Calculated properties

compound & space group & system & method & remark & result \\
\hline
N2H4 adsorbed on Mo(110) precovered with 7.1 CO per nm² & - & 1.12 nm² cell & rev-vdW-DF2 & this method missed its lab check on clean surfaces & adsorption energy (negative if bound) -2.30 eV; change in adsorption energy from the clean surface (positive if weaker) -0.56 eV \\
alpha-Al2O3 & - & aluminum-site silicon paired with aluminum-site zirconium, charge +1, spin 1/2, about C1 symmetry, nucleus: Al with 6 O at 1.84 to 1.98 Å, 3.66 Å from the atom with the most spin & r²SCAN on HSE06 geometries & this charge is never the stable one; the sign means little, as η is near 1 & quadrupole coupling eQVzz/h of ²⁷Al -2.49 MHz \\
single oxygen vacancy near the interface between (100)-oriented orthorhombic HfO2 and the amorphous SiO2 beneath it & - & 1.8 Å into orthorhombic HfO2 from interface 2, site bonded to 3 Hf & HISS & one site in one model; not converged with the cell's size; the same calculation in HSE06 missed its lab check & effective correlation energy U (charge +1) 0.14 eV; effective correlation energy U (charge 0) 1.29 eV; effective correlation energy U (charge -1) -0.12 eV \\
the aqueous cleavage of the Si-F bond of Si(OH)3-F by water (helped by H3PO4) & - & 3 further explicit waters, etchant at 1 mol/L, associative path & LC-ωPBE-D3(BJ)/SMD//B3LYP-D4 & this method missed its lab check & Gibbs energy of the first intermediate relative to the separated reactants (adduct, 25 °C) 39.6 kJ/mol; Gibbs energy of the product complex relative to the separated reactants (25 °C) 28.7 kJ/mol \\
HfO2 & Pca21 & oxygen-site fluorine paired with hafnium-site titanium, charge +2, spin 1/2, on the O site with 3 Hf at a mean 2.10 Å, about C1 symmetry, nucleus: Hf with 7 O at 2.11 to 2.22 Å, 2.16 Å from the atom with the most spin & PBEsol on HSE06 geometries & hardly checked against measurements for such a metal; the electron may be partly the host's own; the isotropic part lacks core polarization & isotropic ¹⁷⁷Hf hyperfine coupling a -12.6 MHz; axial ¹⁷⁷Hf hyperfine coupling b (A∥ = a + 2b) -0.38 MHz \\
dissociation SiH3Cl* → SiH3* + Cl* on the mixed Ru/Si-terminated RuSi(110) surface (CsCl structure) precovered with 2.1 tmm per nm² & - & 0.97 nm² cell, tmm: trimethylenemethane & optB88-vdW//rev-vdW-DF2 & not checked against measurements; it may split as it lands & reaction energy (each species adsorbed separately) -0.07 eV \\
β-Ga2O3 & C2/m & gallium-site beryllium paired with gallium-site zirconium, charge +1, spin 1/2, on the Ga site with 4 O at a mean 1.84 Å and the Ga site with 6 O at a mean 2.00 Å, about C1 symmetry, nucleus: Zr with 6 O at 2.02 to 2.16 Å, part of the defect, 4.69 Å from the atom with the most spin & r²SCAN on HSE06 geometries & the isotropic part is numerically unsure by about 3 MHz; the isotropic part lacks core polarization; in a test radical the isotropic part was over 25% off the all-electron value & isotropic ⁹¹Zr hyperfine coupling a -0.10 MHz \\
low-cristobalite SiO2(101) (single-silanol coverage: 4.9 nm⁻²) & - & band of the O-H stretch of OH bonded to Ge (one mode per cell) at the reacting site after the step Ge-O-H* + HfCl4 → Ge-O-HfCl3* + HCl (earlier: GeCl4 binds at O-H and loses Cl as HCl, then H2O replaces the grafted group's Cl with OH, releasing HCl (three times)), lateral cell size 1.6 nm² & r²SCAN+rVV10 & the product may have lower forms & mean length of the stretching bonds 0.966 Å; Cartesian force constant between the bond's two atoms (along the bond) 48.8 eV/Å² \\
Zn-Te bond oxidation in an aqueous medium with H2O2 as the oxidizing agent (ZnTe represented by a Zn(OH)(H2O)2-TeH cluster) & - & 3 additional explicit water molecules, 1 M etchant, stepwise oxidation & ωB97M-V/C-PCM//B3LYP-D4 & this method missed its lab check; probably too high, as this functional overestimates saddles with a long O-O bond; the metal has fewer neighbors than in many solids, so may react far more easily than its film; the metal may hold too few waters; ωB97M-V's barriers on metals are below measured ones & Gibbs energy barrier at 25 °C (largest rise from the reactants or any minimum reached first) 102.4 kJ/mol; log10 of the Eyring rate per bond in s⁻¹ (25 °C, 1 mol/L of etchant) -5.2 \\
CH3CHCH2(a) → CH2CHCH2(a) + H(a) on the Rh(100) facet & - & - & rev-vdW-DF2 & this method missed its lab check & activation barrier from the adsorbed reactant 0.22 eV; energy of the transition state relative to the gas-phase reactant -1.21 eV \\
clean GaSb(110) & - & reaction Te (adatom) + Sb (top layer) → Te (top layer) + Sb (adatom) (an adatom's exchange into the top layer), 1.58 nm² cell & transition-state theory on rev-vdW-DF2//r²SCAN+rVV10 & not checked against measurements & log10 of the rate constant of crossing the barrier in s⁻¹ (400 °C) 7.9; log10 of the rate constant of crossing the barrier in s⁻¹ (550 °C) 8.8; log10 of the rate constant of crossing the barrier in s⁻¹ (700 °C) 9.4 \\
reaction Ru(Me-amd)2(CO)2* → Ru(Me-amd)2(CO)* + CO* on Ru(10-15) precovered with 1.8 Me-amd per nm² & - & 1.69 nm² cell, Me-amd: N,N'-dimethylacetamidinate & harmonic transition-state theory on r²SCAN+rVV10//rev-vdW-DF2 & the same calculation in rev-vdW-DF2 missed its lab check on clean surfaces' barriers; may be too fast, as any rise to the separated fragments isn't counted & log10 of the forward rate constant in s⁻¹ (200 °C) 6.5; log10 of the forward rate constant in s⁻¹ (300 °C) 7.5; log10 of the forward rate constant in s⁻¹ (400 °C) 8.3 \\
a single Ag adatom at a close-packed step of Pt(100) & - & - & r²SCAN+rVV10 & the program warned about an electronic state & energy at the step's foot relative to the terrace -0.198 eV \\
amorphous InGaZnO4 of low density (5.53 g/cm³) & - & Zn atom (neighbours O at 1.94, 1.97, 1.99 and 2.10 Å; nearest metal Zn at 2.93 Å; 3.66 Å from the defect) at interstitial H (charge +1; as a hydroxyl; nearest metals Ga at 2.3 Å, Zn at 2.3 Å, Zn at 2.7 Å, Ga at 2.8 Å and In at 3.0 Å) & LAK on r²SCAN geometries & such values missed their lab check; a learned potential made the glass; the sign means little, as η is near 1 & quadrupole coupling C_Q of ⁶⁷Zn 21.3 MHz; field-gradient asymmetry η 0.92 \\
diamond cubic Si & Fd-3m & S on Si's site next to Te on Si's site, charge +2, C3v symmetry & PBEsol at r²SCAN's lattice & - & mean distance from S to 3 Si neighbours (for the defect's S, 64-site cell, one k-point) 2.292 Å \\
hexagonal La2O3 & - & oxygen-site nitrogen paired with lanthanum-site zirconium, charge 0, at a 4-fold site of O, C3v symmetry, atom: the defect's N, with 1 Zr, 3 La and 3 O as neighbours & r2SCAN & - & single-atom (Einstein) wavenumber (stiffest axis, with all other atoms held) 651 cm-1; single-atom (Einstein) wavenumber (middle axis, with all other atoms held) 486 cm-1; single-atom (Einstein) wavenumber (softest axis, with all other atoms held) 485 cm-1 \\
amorphous indium gallium oxide with an atomic In:Ga ratio of 1:5 & - & O atom (bonded to 1 In and 2 Ga; 3.24 Å from the defect) at interstitial H (charge -1; as a hydroxyl; nearest metals Ga at 2.4 Å, Ga at 2.5 Å, In at 2.6 Å, Ga at 3.0 Å and Ga at 3.1 Å) & r2SCAN & not checked against measurements; a learned potential made the glass; metals trap two of the electrons, and in HSE06 such forms are almost never as stable as charge +1; without the cell's charged background, about 0.2 eV higher per unit of positive charge; with the core hole its sign may differ & initial-state O 1s binding-energy shift (relative to its element's mean in the defect-free film) 0.46 eV; initial-state O 1s binding-energy shift (relative to the same atom without the defect) 0.09 eV \\
cleavage of AlH(CH3)2* into Al(CH3)2* and H* on NiAl(110) with Al/Ni termination and 3.7 preadsorbed Cp per nm² & - & simulation cell of 1.64 nm² in the surface plane & harmonic transition-state theory on rev-vdW-DF2 & this method missed its lab check on clean surfaces' barriers; the layer rearranges into a higher form than its reference, and a lower one may exist & log10 of the forward rate constant in s⁻¹ (200 °C) 10.3; log10 of the forward rate constant in s⁻¹ (300 °C) 10.9; log10 of the forward rate constant in s⁻¹ (400 °C) 11.3 \\
GaN(10-10) with NH2 on every surface Ga and H on every surface N, one per atom & - & reaction N-GaMe2* + NH2 → N-GaMe(NH2)* + Me (ligand's substitution by a radical; following N-H* + GaMe3 → N-GaMe2* + CH4; the grafted Ga is bonded to one N and one NH2 of the surface), 0.99 nm² slab cell & r²SCAN+rVV10 & - & Bader charge of the reacting Ga atom at the transition state 1.56 e; Bader charge of the reacting C atom at the transition state -0.15 e; Bader charge of the reacting N atom at the transition state -1.17 e \\
gaseous SnMe3(OAc) & - & name: (acetato)trimethyltin & G0W0@ωB97X-D3(BJ)//ωB97X-D3(BJ) & not checked against measurements & binding energy of occupied level 14 (counted from the highest, with levels of like energy grouped) 22.1 eV; binding energy of occupied level 15 (counted from the highest, with levels of like energy grouped) 22.6 eV; binding energy of occupied level 16 (counted from the highest, with levels of like energy grouped) 23.9 eV; binding energy of occupied level 17 (counted from the highest, with levels of like energy grouped) 29.9 eV; binding energy of occupied level 18 (counted from the highest, with levels of like energy grouped) 32.7 eV \\
amorphous indium gallium oxide with an atomic In:Ga ratio of 1:2 & - & 24 In atoms, defect-free, melt-quenched sample 7 & r2SCAN & such values missed their lab check, which had only other elements; a learned potential made the glass & mean size of the quadrupole coupling C_Q of ¹¹⁵In (over all) 240 MHz; mean size of the quadrupole coupling C_Q of ¹¹⁵In (over the 9 bonded to 5 O) 240 MHz; mean size of the quadrupole coupling C_Q of ¹¹⁵In (over the 13 bonded to 6 O) 235 MHz \\
amorphous indium zinc oxide with an atomic In:Zn ratio of 1:2 & - & Zn atom (bonded to 4 O at 1.93 to 2.00 Å), defect-free, melt-quenched sample 7 & r2SCAN & such values missed their lab check; a learned potential made the glass & quadrupole coupling C_Q of ⁶⁷Zn 23.7 MHz; field-gradient asymmetry η 0.53 \\
4H-SiC & P63mc & B on Si's site next to C on Si's site, 4H polytype, charge 0, C1 symmetry, local vibrational mode: the 3rd highest of 5 found about its light atoms, mostly of atoms other than the defect's C and B, in a phonon gap & PBEsol at r²SCAN's lattice & its lab check passed, but had no case like this; further local modes may be missing & harmonic wavenumber 692 cm-1 \\
AlN & P63mc & ordered alloy with tellurium at a site fraction x = 1/8 on the nitrogen sublattice, wurtzite phase, neutral Al8N7Te cell with P3m1 symmetry, under uniaxial tensile stress in the [0001] direction & RPBE & not checked against measurements; the structure may change to another form before the highest stress; earlier instabilities weren't tested & engineering tensile strain at the peak stress 18.4 %; change in the ideal tensile strength from the pure host's -42.9 % \\